Computed values

1. monoclinic IrCoGeSi (P2$_{1}$, No. 4), V$_\text{Si}^{0}$, 32 atoms/cell: DFT-PBEsol mean outward shift of the defect site's first shell of neighbours 0.037 Å, largest shift of a host atom 0.207 Å
2. moissanite-6H (silicon carbide), C$_\text{Si}^{0}$ (site 3 of 3), 48 atoms/cell: DFT-PBEsol mean outward shift of the defect site's first shell of neighbours -0.194 Å, largest shift of a host atom 0.221 Å
3. trigonal ZrPtSe$_{3}$Te (P3m1, No. 156), V$_\text{Pt}^{0}$, 24 atoms/cell: r2SCAN+D3(BJ) mean outward shift of the defect site's first shell of neighbours -0.120 Å, largest shift of a host atom 0.819 Å
4. trigonal PtSSe (P3m1, No. 156), V$_\text{Pt}^{0}$ (site 3 of 4), 36 atoms/cell: PBE+D3(BJ) mean outward shift of the defect site's first shell of neighbours 0.074 Å, largest shift of a host atom 0.179 Å
5. orthorhombic ordered Sn$_{0.75}$Ge$_{0.25}$O$_{2}$ (Pmmm, No. 47), V$_\text{Sn}^{0}$ (site 1 of 3), 24 atoms/cell: DFT-PBEsol mean outward shift of the defect site's first shell of neighbours 0.032 Å, largest shift of a host atom 0.054 Å
6. orthorhombic GeSi$_{5}$ (Imm2, No. 44), V$_\text{Ge}^{0}$, 30 atoms/cell: DFT-PBEsol mean outward shift of the defect site's first shell of neighbours -0.338 Å, largest shift of a host atom 0.565 Å
7. orthorhombic ordered Mg$_{0.5}$Zn$_{0.5}$GeO$_{3}$ (Pmc2$_{1}$, No. 26), Mg$_\text{Zn}^{0}$, 40 atoms/cell: DFT-PBE mean outward shift of the defect site's first shell of neighbours 0.002 Å, largest shift of a host atom 0.086 Å
8. trigonal ordered In$_{0.5}$Ga$_{0.5}$Se$_{0.5}$Te$_{0.5}$ (P3m1, No. 156), V$_\text{Ga}^{0}$ (next to 1 Ga and 3 Se), 32 atoms/cell: PBE+D3(BJ) mean outward shift of the defect site's first shell of neighbours -0.468 Å, largest shift of a host atom 1.418 Å